{"formula": "bulk ZnF2", "sg": "P42/mnm", "case": "etch reaction ZnF2(s) + H(Me2amd)(g) → ZnF(Me2amd)(g) + HF(g) (Me2amd = N,N'-dimethylacetamidinate)", "xc": "RPBE//r2SCAN+rVV10", "remark": "only r2SCAN+rVV10 has a lab check's verdict", "total reaction energy per atom removed [eV]": 1.31}
{"formula": "pristine tungsten (110) substrate", "case": "surface W atom (bonded to 10 W, and to C and Ru of the adsorbate; 0.1 Å above the adsorbate-free surface's top heavy atom) beside the adsorbed product of the step Ru(dmbd)(CO)3 → Ru(dmbd)(CO)2* + CO* (dmbd = 2,3-dimethylbutadiene), surface coverage 0.88 nm⁻²", "xc": "r2SCAN+rVV10", "remark": "the product may have lower forms", "lower end of the W–W bond-length range [Å]": 2.72, "largest bonded W–W distance [Å]": 3.24, "substrate–adsorbate bond distance d(W–C) [Å]": 1.97, "substrate–adsorbate bond distance d(W–Ru) [Å]": 3.05}
{"formula": "gas-phase reaction MoCp(CO)2(NO) → Mo(CO)2(NO) + Cp", "xc": "a collision-limit estimate on r2SCAN-D4//PBE0-D3(BJ) with Lindemann falloff", "remark": "not checked against measurements", "log10(k_max / s⁻¹) at 300 °C in 100 Pa N2, with k_max an upper bound on the rate constant": -22.0}
{"formula": "Si0.5Ge0.5(100) with OH and H coadsorbed at the Si and Ge sites, respectively, of every dimer, on alternate sides of the row", "case": "Cl atom (in Cl3Hf; bonded to Hf; accepting an H bond from O; one of 3 alike) of the adsorbed product of the step O-H* + HfCl4 → O-HfCl3* + HCl, surface coverage 0.82 nm⁻²", "xc": "HSE06 ΔSCF on r2SCAN+rVV10 geometries", "remark": "its lab check passed, but had no case like this; one random arrangement of the alloy; the product may have lower forms", "Cl 2p3/2 core-electron binding energy (CEBE) from the adsorbate-free substrate's vacuum level on a scale anchored to one measured line [eV]": 204.50}
{"formula": "PbOCl2 → PbOCl + Cl (gas phase)", "xc": "r2SCAN-D4//ωB97X-D3(BJ)", "remark": "not checked against measurements", "bond dissociation energy (BDE) at 0 K [eV]": 1.69}
{"formula": "CdTe", "sg": "F-43m", "case": "interstitial He at the coherent twin boundary on (111), a rotation twin, charge 0", "xc": "PBEsol on r2SCAN geometries", "remark": "not checked against measurements", "segregation energy at the lowest-energy site in the fault (negative = bound) [eV]": -0.081}
{"formula": "Hf0.5Zr0.5O2 in the monoclinic P21/c phase with cation-site fractions of 3.12% La and 3.12% Sc and a compensating O-site vacancy fraction of 1.56%", "case": "fully relaxed Hf15Zr15LaScO63 supercell, one special quasi-random structure", "xc": "r2SCAN+rVV10", "Q_Bader(La), mean [e]": 2.13, "Q_Bader(Hf), mean [e]": 2.72, "Q_Bader(Zr), mean [e]": 2.68, "Q_Bader(Sc), mean [e]": 2.13, "Q_Bader(O), mean [e]": -1.35}
{"formula": "metal-insulator-metal stack (amorphous SiO2, Mo(110) electrodes, O excess of 1.8 atoms/nm²)", "case": "Mo atom (bonded to 2 O at 2.18 to 2.38 Å and 9 Mo at 2.59 to 3.23 Å; in the electrode's outer plane) in a stack", "xc": "PBEsol ΔSCF on r2SCAN geometries", "remark": "atoms' shifts narrowly missed their lab check; one small model of the interface; the stack has a lower, rebuilt form", "Mo 3d5/2 BE (vs. EF, calibrated to one measured line) [eV]": 228.40, "ΔEB(Mo 3d) relative to the mean line inside the electrode [eV]": 0.28, "initial-state ΔBE(Mo 3d) vs. mean line in the electrode interior [eV]": 0.44, "core-hole screening contribution to the Mo 3d binding energy shift from the average line position inside the electrode [eV]": -0.16}
{"formula": "TiAl3", "sg": "I4/mmm", "case": "Ag on Al's site, the lowest of the inequivalent sites", "xc": "r²SCAN", "Bader charge on Ag [e]": -1.59, "local magnetic moment on Ag [Bohr magnetons]": 0.0, "Ω_rel [Å³]": 2.7, "closest Ag-Al contact [Å]": 2.70, "closest Ag-Ti contact [Å]": 2.92}
{"formula": "the gas-phase dissociative ionization e⁻ + AlCl(AsH3) → AlCl⁺ + AsH3 + 2 e⁻", "xc": "PBE0-D3(BJ)//ωB97X-D3(BJ)", "remark": "not checked against measurements", "thermodynamic threshold (T = 0 K) [eV]": 9.27}
{"formula": "aqueous conversion of [CrO2(O2)(H2O)] (roughly trigonal bipyramidal, singlet, ligand bound by 2 O) to [CrO2(O2)(H2O)2] (trigonal prismatic, singlet, ligand bound by 2 O)", "case": "balanced by liquid water; ligand, in any protonation state: peroxide", "xc": "PBE0-D3(BJ)/SMD//B3LYP-D4 with no outer waters", "remark": "not checked against measurements", "change in standard Gibbs free energy at 25 °C [kJ mol⁻¹]": 32.3}
{"formula": "monoclinic HfO2", "sg": "P21/c", "case": "N on O's site next to interstitial H, charge -1, spin 1/2, on the O site with 3 Hf at a mean 2.08 Å, about C1 symmetry, nucleus: N with 1 H at 1.03 Å and 3 Hf at 2.10 to 2.17 Å, part of the defect, 2.15 Å from the atom with the most spin", "xc": "r2SCAN on HSE06 geometries", "remark": "this charge is never the stable one", "¹⁴N nuclear quadrupole coupling constant [MHz]": 2.87, "Voronoi spin population of the atom [electrons]": 0.005}
{"formula": "molecule of N2 occupying an interstice in an amorphous oxide of In and Zn in the atomic ratio 5:1", "case": "at a site beside a void where it rests at charge 0 as an N2 molecule, with N bonded to In at 2.63 Å, and N bonded to In at 2.62 Å, Fermi level at the conduction band minimum, against N2 gas", "xc": "HSE06 (relaxed in HSE06)", "remark": "a learned potential made the glass; not checked against measurements; without dispersion; one site in one model", "formation energy in charge state 0 [eV]": 1.89}
{"formula": "splitting of Si(CH3)(OH)2–OH (a cluster mimicking low-k organosilica) at the Si–O bond by H3PO4 under aqueous conditions", "case": "with 3 extra explicit water molecules and 1 M etchant, via an associative route", "xc": "ωB97M-V/SMD//B3LYP-D4", "remark": "this method missed its lab check", "Eel(reactant complex) − Eel(separated reactants) [kJ mol⁻¹]": -54.3, "electronic energy of TS1 (Si–O bond formation and H transfer) relative to the separated reactants [kJ mol⁻¹]": 8.7, "electronic energy of formation of the first intermediate (adduct) from the isolated reactants [kJ mol⁻¹]": -17.3, "relative electronic energy of the second intermediate (adduct, separated reactants set to zero) [kJ mol⁻¹]": -15.1, "electronic energy change from the isolated reactants to transition state 2 (Si-O bond dissociation) [kJ mol⁻¹]": -10.9, "ΔE_elec of the product complex vs. separated reactants [kJ mol⁻¹]": -63.4}
{"formula": "Si substituting for Ni at the coincidence interface of NiAl(110) with two sheets of graphene", "case": "1.04 nm² per solute atom, 9:20 coincidence of surface unit cells, 30° in-plane rotation, strain in graphene of 0.8% and -1.2%", "xc": "RPBE+D4", "remark": "not checked against measurements; an idealized interface, with no sites tried inside the graphene; a lower, rearranged form isn't counted", "minimum segregation energy over all sites, relative to a substitutional site in bulk NiAl (negative if bound) [eV]": -1.18}
{"formula": "the gas-phase dissociative ionization e⁻ + GaF2I → GaF2 + I⁺ + 2 e⁻", "xc": "r2SCAN-D4//ωB97X-D3(BJ)", "remark": "not checked against measurements", "thermodynamic threshold (T = 0 K) [eV]": 13.28}
{"formula": "lone Mo atom adsorbed on Co(0001) with both in-plane lattice constants expanded by 1.5%", "xc": "transition-state theory on RPBE", "remark": "not checked against measurements; functionals disagree on its spin", "rate constant k_hop(25 °C) per path, easiest direction [s⁻¹]": 1.4e+07, "rate constant k_hop(100 °C) per path, easiest direction [s⁻¹]": 1.7e+08, "rate constant k_hop(250 °C) per path, easiest direction [s⁻¹]": 2.8e+09, "rate constant k_hop(400 °C) per path, easiest direction [s⁻¹]": 1.4e+10}
{"formula": "wurtzite aluminum nitride", "sg": "No. 186", "case": "H_{i}-C_{N} complex, charge 0, Cs symmetry, local vibrational mode: the only one, mainly a stretch of C-H", "xc": "RPBE at r2SCAN's lattice", "wave number within the harmonic approximation [cm-1]": 2968}
{"formula": "silicon-I", "case": "O_{i}-V_{Si} complex, total magnetization (μB): 0 for q = 0, 1 for q = -1", "xc": "DD-r2SCAN", "acceptor ionization energy (0/-1) [eV]": 0.80, "(0/-1) acceptor level below the conduction band [eV]": 0.34}
{"formula": "alpha-quartz silica", "sg": "No. 154", "case": "V_{O}-Sn_{Si} complex, total magnetization (μB): 0 for q = +2, 1 for q = +1", "xc": "r²SCAN", "remark": "it has rearranged away from the named sites; one charge is never the lowest (negative U); an unsure charge correction; such values missed their lab check", "relaxation energy in charge state +2, from the equilibrium geometry of charge state +1 [eV]": 1.76, "relaxation energy in charge state +1, from the equilibrium geometry of charge state +2 [eV]": 2.94}
{"formula": "pristine (0001) facet of Ru", "case": "ordered monolayer of the sulfonic acid C8H18O3S (R-SO3H → RSO3* + ½ H2, R = octyl), 1-molecule cell, 3.17 molecules/nm²", "xc": "rev-vdW-DF2", "remark": "this kind of calculation missed its lab check; such tilts were far too large", "off-normal tilt of the molecular chains [°]": 52}
{"formula": "cyclo[CCCH2CH2CCHCH2CH]_ads → cyclo[CCCH2CH2CCCH2CH]_ads + H_ads at the rhodium (211) surface", "xc": "r2SCAN+rVV10//rev-vdW-DF2", "remark": "the same calculation in rev-vdW-DF2 missed its lab check; the slab's lower magnetic state isn't used", "forward activation barrier from the adsorbed reactant [eV]": 0.28}
{"formula": "the gas-phase reaction SiH3(NsBu2) + H2O → SiH2(NsBu2)(OH) + H2", "xc": "ωB97M(2)//PBE0-D3(BJ)", "ΔrH(298 K) [kJ mol⁻¹]": -96.8}
{"formula": "gas-phase Br-loss channel [CBr2I]⁺ → [CBrI]⁺ + Br", "xc": "ωB97M-V//ωB97X-D3(BJ)", "remark": "not checked against measurements", "dissociation energy at 0 K [eV]": 3.14}
{"formula": "substitutional nitrogen impurity on a host site 2.3 Å below the stepped (321) face of molybdenum", "case": "structural relaxation displaces nitrogen from the site", "xc": "BEEF-vdW on rescaled rev-vdW-DF2 geometries", "remark": "the same calculation in rev-vdW-DF2 missed its lab check on pure metals; a host atom moved far off its site", "substitutional incorporation energy (N source: gaseous NH3 minus 3/2 H2, Mo sink: crystalline Mo) [eV]": 1.39, "energy of segregation from the corresponding site 4.0 Å deep to this site (negative if favorable) [eV]": -1.20}
{"formula": "polar orthorhombic ZrO2 (space group 29) with cation-site Mg at 6.25% and compensating O vacancies on 3.12% of the O sublattice", "case": "fully relaxed Zr30Mg2O62 supercell, one special quasi-random structure", "xc": "HSE06", "remark": "not checked against measurements", "BH [GPa]": 193, "Hill-averaged shear modulus [GPa]": 90}
{"formula": "YAu3", "sg": "Pmmn", "case": "r2SCAN structure, axes a < c < b", "xc": "LAK", "ballistic conductance per unit area across the (111) plane [×10¹⁵ S/m²]": 0.426}
{"formula": "wurtzite GaN", "sg": "P63mc", "case": "Si on Ga's site next to a vacancy of Ga, charge 0, spin 1, about C1 symmetry, nucleus: Si with 4 N at 1.70 to 1.80 Å, part of the defect, 5.15 Å from the atom with the most spin", "xc": "PBEsol on HSE06 geometries", "remark": "the ground state is unsure", "Voronoi spin population of the atom [electrons]": 0.001}
{"formula": "SiBrI3* → SiBrI2* + I* on the Si-terminated (10-11) surface of hexagonal MoSi2", "xc": "rev-vdW-DF2", "remark": "this method missed its lab check", "forward activation barrier from the adsorbed reactant [eV]": 0.44, "TS energy vs. gas-phase reactant [eV]": -0.29}
{"formula": "amorphous Al2O3 film surface with an areal OH density of 7.2/nm²", "case": "reaction O-H* + Ti(NMe2)4 → O-Ti(NMe2)3* + HNMe2 (Ti(NMe2)4 = tetrakis(dimethylamido)titanium), 1.11 nm² surface unit cell, gas-phase pressure of 10 Pa", "xc": "transition-state theory on rev-vdW-DF2//r2SCAN+rVV10", "remark": "this method missed its lab check on sticking probabilities; one patch of a glass that a learned potential made; other bonds change too; the slab has a lower form", "activation energy for reaction out of the adsorbed state from the Arrhenius equation at 250 °C [eV]": 0.24, "log10 of the rate constant from the adsorbed state in s⁻¹ at 250 °C": 9.1, "log10(k_−1/s⁻¹) for the reverse step at 250 °C": 11.8, "base-10 logarithm of the reactive sticking coefficient, 250 °C": -1.9}
{"formula": "amorphous 1:1:2 indium-gallium-zinc oxide", "case": "O atom (bonded to 1 Ga and 3 Zn at 1.95 to 2.01 Å), undefected host, quenched structure no. 1", "xc": "r²SCAN", "remark": "such values missed their lab check; a learned potential made the glass", "¹⁷O C_Q [MHz]": 2.41, "electric field gradient asymmetry parameter": 0.52}
{"formula": "gaseous TiF", "case": "name: titanium monofluoride", "xc": "CCSD(T)//ωB97X-D3(BJ)", "remark": "not checked against measurements", "adiabatic ionisation potential (AIP) [eV]": 6.93, "vertical electron affinity (VEA) [eV]": 1.06, "EA_ad [eV]": 1.08, "vertical detachment energy (VDE) of the anion [eV]": 1.11}